Computed values

1. Al2GeTe (I-42d): r2SCAN λ (r2SCAN, 0.1 holes/atom) 0.61, logarithmic average phonon frequency ω_log at 0.1 holes per atom in r2SCAN 13.3 meV, superconducting Tc from an anisotropic r2SCAN calculation at a hole concentration of 0.1 per atom 3.0 K, SC transition temperature (r2SCAN, hole-doped, 0.1 h⁺/atom) 3.0 K
2. Ag2GaAlTe4 (I-4): r2SCAN λ (r2SCAN, 0.1 holes/atom) 0.40, logarithmic average phonon frequency ω_log at 0.1 holes per atom in r2SCAN 7.5 meV, superconducting Tc from an anisotropic r2SCAN calculation at a hole concentration of 0.1 per atom 0.4 K, SC transition temperature (r2SCAN, hole-doped, 0.1 h⁺/atom) 0.3 K